{"formula": "otherwise hydrogen-terminated Si(111) surface", "case": "reaction SiH3Cl(g) → SiH3* + Cl* (dissociative adsorption) at two neighbouring top atoms (bare Si and bare Si), 1.15 nm² simulation cell", "xc": "transition-state theory on rev-vdW-DF2//r2SCAN+rVV10", "remark": "r2SCAN+rVV10 missed its lab check on barriers", "log10 of the number of barrier crossings per second per free site from the gas at 1 Torr, 400 °C": 3.7, "log10 of the number of barrier crossings per second per free site from the gas at 1 Torr, 600 °C": 3.4, "log10 of the number of barrier crossings per second per free site from the gas at 1 Torr, 800 °C": 3.2, "log10 of the number of barrier crossings per second per free site from the gas at 1 Torr, 1000 °C": 3.1}